DFT results

Calculations on the AgCd2AlSe4 (110) surface (space group I-42m) with r2SCAN+rVV10 yield a surface energy per unit area of 0.52 J/m2.
Calculations on LiPrIn2 (space group Cmcm) with Meep, on r2SCAN+rVV10 yield a photomask dense-line image contrast of 93.1 % and a reticle-induced offset in best focus between two pitches of 15.8 nm.
Calculations on InGeTe3 (space group P-31m) with HSE06 yield a computed lowest direct bandgap of 1.28 eV and a bandgap calculated with spin–orbit coupling (SOC) of 0.88 eV.
Calculations on ordered Ga0.5Al0.5Sb (space group R3m) with HSE06 yield a computed lowest direct bandgap of 1.05 eV and a bandgap calculated with spin–orbit coupling (SOC) of 0.82 eV.
Calculations on Sr5Si2N6 (space group C2/c) with r2SCAN, from the elastic constants yield a compressional wave speed in the polycrystal of 5.71 km s⁻¹, a v_t (polycrystal) of 3.06 km s⁻¹ and a Debye temperature θ_D calculated from elastic constants of 394 K.
With HSE06, we obtain for irarsite (IrAsS) (space group P213) a computed lowest direct bandgap of 2.91 eV and a bandgap calculated with spin–orbit coupling (SOC) of 2.34 eV.
With isotropic Eliashberg theory in r2SCAN, we obtain for YAuZn11 (space group C2/m) a T_c obtained from the isotropic Eliashberg equations with the r²SCAN functional of 0.4 K.
With r²SCAN, we obtain for Tb2V2O7 (space group Fd-3m) an elastic shear modulus of 95 GPa and a Young's modulus E of 248 GPa.